amorphous Al₂O₃ film on amorphous InGaZnO₄, Ga atom (bonded to 1 H at 1.70 Å and 4 O at 1.88 to 1.95 Å; bonded to the added H; 0.8 Å into the amorphous InGaZnO4 from the interface) at an O vacancy with added 2 H (charge +2; 1.7 Å into the amorphous InGaZnO4 from the interface) in a stack
functional: HSE
remark: one small model of the interface
Ga IAO charge (ground state): 0.96 e

Al₂SiO₅ film on the GaN(0001) substrate, Ga atom (bonded to 1 O at 1.89 Å and 3 N at 1.93 to 1.95 Å; bonded to the added O; 0.9 Å into the GaN from the interface at the Ga face (0001) of GaN) at a Ga dangling bond (backed by three N) with added OH (charge 0; 0.2 Å into the amorphous Al2SiO5 from the interface at the Ga face (0001) of GaN) in a stack
functional: HSE
remark: one small model of the interface
Ga IAO charge (ground state): 0.95 e

amorphous SiO₂ film on amorphous InGaZnO₄, Ga atom (bonded to 3 O at 1.80 to 1.83 Å and 1 F at 1.91 Å; bonded to the added F; 5.8 Å into the amorphous InGaZnO4 from the interface) at an O vacancy with added F (charge +1; 6.4 Å into the amorphous InGaZnO4 from the interface) in a stack
functional: HSE
remark: one small model of the interface
Ga IAO charge (ground state): 1.07 e

amorphous Al2O3 on amorphous In3GaZn2O8, Ga atom (bonded to 4 O at 1.83 to 1.87 Å; 2.6 Å from the defect's centre; 6.1 Å into the amorphous In3GaZn2O8 from the interface) at an O vacancy (charge 0; 6.8 Å into the amorphous In3GaZn2O8 from the interface) in a stack
functional: HSE
remark: one small model of the interface; includes a wider rearrangement of the stack; atoms move off their sites
Ga IAO charge (ground state): 1.03 e

Si₃N₄/Al₀.₂₅Ga₀.₇₅N (polar faces), Ga atom (bonded to 3 N at 1.95 to 2.02 Å; 1.8 Å from the defect's centre; 4.0 Å into the Al0.25Ga0.75N from the interface at the N face (000-1) of Al0.25Ga0.75N) at an N vacancy (charge -1; 3.3 Å into the Al0.25Ga0.75N from the interface at the N face (000-1) of Al0.25Ga0.75N) in a stack
functional: HSE
remark: one small model of the interface
Ga IAO charge (ground state): 0.60 e